crystal, case, theory, nearest-neighbor Al-Cu distance (shortest) [Å], Bader charge on the aluminum solute [e], extra boundary-normal displacement of the grains compared with the clean boundary (positive = expansion) [Å]
Al solute at the fcc Cu Σ7 (321)[-111] STGB, "substituting for Cu, 1.05 solute atoms per nm²", DFT (r2SCAN), 2.49, 1.52, 0.01